First-principles data

- carbon (Fd-3m, no. 227), Co at a substitutional site, charge -1, spin 1, about C3v symmetry, nucleus: C with 4 C at 1.53 to 1.55 Å, 3.86 Å from the atom with the most spin, mean of 3 alike: PBEsol on HSE06 geometries A_iso(¹³C) 5.36 MHz, dipolar part of the ¹³C hyperfine interaction, (A∥ − A_iso)/2 0.75 MHz, spin-up minus spin-down electron count in the atom's Voronoi cell 0.010 electrons
- 4H-silicon carbide, complex formed by a C-on-Si antisite and a substitutional P impurity at the Si site, 4H polytype, charge 0, spin 1/2, on the quasi-cubic site of Si and the quasi-cubic site of Si, about C1 symmetry, nucleus: C with 1 C at 1.56 Å and 3 Si at 1.89 to 1.95 Å, 1.56 Å from the atom with the most spin: DD-PBE0 on HSE06 geometries (remark: this charge is never the stable one) A_iso(¹³C) -19.8 MHz, dipolar part of the ¹³C hyperfine interaction, (A∥ − A_iso)/2 1.12 MHz, spin-up minus spin-down electron count in the atom's Voronoi cell 0.012 electrons